DFT results

Compound  Space group  System  experiment  Method  Remark  Highest zone-center phonon frequency [cm⁻¹]
cubic KNbO$_{3}$  -  +2% biaxial strain in the (001) plane, other dimensions held  unstrained KNbO3 (cubic, Pm-3m): highest zone-centre phonon = 815 cm⁻¹ (1180 K, LO3 mode, IR reflectance)  PBEsol  without LO-TO splitting  471
Sn$_{2}$SSe  Pmm2  -1% uniaxial strain along [010]  -  PBE  without LO-TO splitting  118